Calculated properties

With a mean-field microkinetic model on RPBE//rev-vdW-DF2 (worse than guessing on published processes), we obtain for thermal ALD of TiSi2 on Si/Ti-terminated C54-TiSi2(131) (axes a < b < c) from TiF4, then SiH3Cl (doses: 10 Pa for 2 s then 100 Pa for 10 s, with 5 s purges) (remark: this model missed its lab check; some by-products' volatility is assumed; saturation is unsure, as dense layers rebuild the surface; no growth of TiSi2; that may be false, as this functional puts deposition too far uphill) a net Si loading per cycle at T = 100 °C of 0.00 atoms/nm², a net Ti loading per cycle at T = 100 °C of 0.00 atoms/nm², a net Si loading per cycle at T = 200 °C of 0.00 atoms/nm², a net Ti loading per cycle at T = 200 °C of 0.00 atoms/nm², a net Si loading per cycle at T = 300 °C of 0.00 atoms/nm² and a net Ti loading per cycle at T = 300 °C of 0.00 atoms/nm².